{"compound": "one Cl atom on free-standing monolayer h-BN with a six-atom hole (one ring) whose 6 rim atoms each carry one H", "system": "where it lands", "method": "HSE06-D3(BJ) on r2SCAN+rVV10 geometries", "net spin moment [μB]": 1, "computed gap between the filled and empty levels at Γ (in a periodic sheet of 72 atoms) [eV]": 1.13}
{"compound": "near-interface O vacancy with added NH, for a-HfO2 on a-SiO2", "system": "1.2 Å into the amorphous HfO2 from interface 1", "method": "HSE06", "remark": "one site in one model; the passivant doesn't stay bonded at the defect", "net spin moment (charge state +2) [μB]": 0.00}